Computed values

Formula; Symmetry; System; Theory; E_vac − E_CBM [eV]
Bi2Sb2Se3Te3; -; atomically thin sheet; HISS; 4.9
Ca2NH (11-20) surface; R-3m; 14.1 Å film; DFT-HSE06; 1.3
Cd2SeTe (110) surface; I-42d; 4.4 Å film; TASK; 2.7
NaAuC2 (110) surface; P4/mmm; 13.1 Å film; PBEsol+D3; 4.0